Simulation summary

crystal & symmetry & case & method & calculated band gap [eV] \\
\hline
TaWMo4 & Cmmm & -1% biaxial strain in the (010) plane & HSE06 & 0.00 \\
Al$_3$As$_2$InP$_2$ & R3m & +2% biaxial strain parallel to (0001) & r2SCAN-L & 1.69 \\